{"formula": "Nb2C", "sg": "P-3m1", "xc": "r2SCAN", "lattice parameter a [Å]": 3.133, "unit-cell edge length c [Å]": 4.982, "mass per unit volume [g/cm^3]": 7.754, "nearest-neighbor distance averaged over all atoms [Å]": 2.197, "d_min(C–first shell) [Å]": 2.197, "maximum first-shell bond length around carbon [Å]": 2.197, "observed": "a = 3.128, c = 4.974 Å (Mo2C type, pseudohexagonal), density = 7.85 g/cm³ (Mo2C type, x-ray)"}
{"formula": "La2Ni2O5", "sg": "C2/c", "case": "at 6 GPa", "xc": "r2SCAN", "lattice parameter a [Å]": 7.765, "lattice parameter b [Å]": 7.637, "unit-cell edge length c [Å]": 7.358, "mass per unit volume [g/cm^3]": 7.244, "nearest-neighbor distance averaged over all atoms [Å]": 1.975, "d_min(La–first shell) [Å]": 2.377}